Computed values

formation of CrO(OH)Cl2I from CrO2Cl2 and HI via gas-phase addition | ωB97M-V//ωB97X-D3(BJ) (remark: not checked against measurements; hybrids probably favor this open-shell state too much) | reaction enthalpy at 298 K: -47.7 kJ/mol | Gibbs energy of reaction at 100 °C and 1 bar: -2.2 kJ/mol | Gibbs energy of reaction at 200 °C and 1 bar: 10.2 kJ/mol | Gibbs energy of reaction at 300 °C and 1 bar: 22.6 kJ/mol | Gibbs energy of reaction at 400 °C and 1 bar: 34.8 kJ/mol
vapor-phase oxidative addition (OA) step Ir(CH2CHCH2)(CO)3 + H2O → IrH(CH2CHCH2)(OH)(CO)3 | ωB97M-V//ωB97X-D3(BJ) (remark: this method missed its lab check on transition metals' reaction enthalpies) | reaction enthalpy at 298 K: 64.8 kJ/mol | Gibbs energy of reaction at 100 °C and 1 bar: 114.3 kJ/mol | Gibbs energy of reaction at 200 °C and 1 bar: 127.7 kJ/mol | Gibbs energy of reaction at 300 °C and 1 bar: 141.1 kJ/mol | Gibbs energy of reaction at 400 °C and 1 bar: 154.2 kJ/mol
silylation channel of the gas-phase SiF4 + SiHCl3 reaction leading to SiCl3SiF3 + HF | r²SCAN-D4//ωB97X-D3(BJ) (remark: not checked against measurements) | reaction enthalpy at 298 K: 167.4 kJ/mol
the gas-phase ligand exchange HfH2Cl2 + SiH4 → HfH3Cl + SiH3Cl | PBE0-D3(BJ)//ωB97X-D3(BJ) (remark: not checked against measurements) | reaction enthalpy at 298 K: 132.9 kJ/mol
gas-phase ligand-exchange reaction GeCl4 + In(CH3)3 → GeCl3CH3 + In(CH3)2Cl | CCSD(T)//ωB97X-D3(BJ) (remark: not checked against measurements) | reaction enthalpy at 298 K: -113.3 kJ/mol
gas-phase oxygen transfer Rh(Me-amd)(CO)2 + N2O → RhO(Me-amd)(CO)2 + N2, Me-amd: N,N'-dimethylacetamidinate | PW6B95-D3(BJ)//ωB97X-D3(BJ) (remark: the same calculation in ωB97M-V missed its lab check on transition metals' reaction enthalpies; a species has a lower, rearranged form) | reaction enthalpy at 298 K: 66.1 kJ/mol
gas-phase oxidative addition Ru(Me-amd)2(CO) + SiH2Cl2 → RuH(Me-amd)2(SiHCl2)(CO), Me-amd: N,N'-dimethylacetamidinate | PW6B95-D3(BJ)//ωB97X-D3(BJ) (remark: the same calculation in ωB97M-V missed its lab check on transition metals' reaction enthalpies; the bond is only partly broken in the product) | reaction enthalpy at 298 K: -130.2 kJ/mol
gas-phase oxygen transfer Rh(MeCp) + N2O → RhO(MeCp) + N2 | PBE0-D3(BJ)//ωB97X-D3(BJ) (remark: the same calculation in ωB97M-V missed its lab check on transition metals' reaction enthalpies) | reaction enthalpy at 298 K: -237.1 kJ/mol